DFT results

At the WC level, Mn2 N1 Ni2 (Cmmm, No. 65) shows a DOS near E$_{F}$ (about ±0.2 eV) of 0.718 states/eV per atom, a spin polarization around the Fermi energy of -23.12 % and a largest atomic spin magnetic moment of 2.468 μ_B.